First-principles data

At the N12 level, MoRuAu (Fmm2) shows a DOS within ~0.4 eV of E_F of 0.814 states/eV per atom.

According to r2SCAN+D3(BJ), ZrMoS4 (Pm) (+3% (001) biaxial strain) has a lattice constant a of 6.085 angstrom, a unit-cell edge length b of 3.438 angstrom, a unit cell dimension c of 6.220 angstrom, a density of 4.246 g/cm^3, an average nearest-neighbour interatomic distance of 2.469 angstrom and a minimum distance from Mo to its nearest neighbors of 2.447 angstrom.

At the r²SCAN level, hcp Ru (P63/mmc) shows a Debye temperature (elastic) of 565.4 K. Experiment gives Ru (P63/mmc) a Debye temperature of 600 K (hexagonal).

According to GGA-PBEsol, Zr4CO3 (P2/m) has a lowest zone-center optical phonon frequency (negative if imaginary) of 144.1 cm-1, a total EPC strength λ of 0.386 and a conduction-electron mean free path at 300 K of 6.182 nm.

At the HSEsol level, ordered Sc2Hf0.5Zr0.5Co3 (I4/mmm) shows a volume per atom of 15.8 Å^3/atom.

According to MACE-MPA-0+D3(BJ) (machine-learned potential), CdScInO4 (Imma) has a volume per atom of 13.7 Å^3/atom.

At the r²SCAN level, CoNiB2 (Amm2) (at 8 GPa) shows a lattice constant a of 2.947 angstrom, a unit-cell edge length b of 2.863 angstrom, a unit cell dimension c of 7.163 angstrom, a density of 7.651 g/cm^3, an average nearest-neighbour interatomic distance of 1.916 angstrom and a minimum distance from Co to its nearest neighbors of 2.054 angstrom.

At the PBEsol on HSE06 bands with spin–orbit coupling level, LiBa2AgSb2 (P-6m2) shows a direction-averaged μ_e at 300 K of 99.51 cm²/(V s), a μ_e,ab (300 K) of 127.6 cm²/(V s), a μ_e along c at 300 K of 43.38 cm²/(V s), an isotropically averaged hole mobility (T = 300 K) of 441.9 cm²/(V s), a 300 K ab-plane hole mobility μ_h of 587.6 cm²/(V s) and a μ_h along c at 300 K of 150.6 cm²/(V s).

According to PET-OMAD-S (machine-learned potential), ordered Ga0.75Al0.25P0.25As0.75 (R3m) (+1.2% (11-20) biaxial strain) has a lowest zone-center optical phonon frequency (negative if imaginary) of 46.95 cm-1.

According to AM05, Nb3AlC2 (P63/mmc) has a volume per atom of 13.2 Å^3/atom.

According to HSE, Fe2PtPd (P4/mmm) (+0.8% (001) biaxial strain) has a DOS within ~0.2 eV of E_F of 0.395 states/eV per atom, a spin polarization near the Fermi level of -60.21 %, a largest single-site spin moment (m_max) of 3.534 Bohr magnetons, a ΔE vs. the undeformed cell of 1.398 meV/atom and a direction-averaged in-plane stress σ_ip (positive for tension) of 1.511 GPa.

At the r²SCAN level, YTiHfIr2 (I-4m2) shows a density of 11.36 g/cm^3, an average nearest-neighbour interatomic distance of 2.724 angstrom, a lattice constant a of 4.332 angstrom, a unit cell dimension c of 10.90 angstrom and an average Hf-site bond length (4 nearest neighbors) of 2.609 angstrom.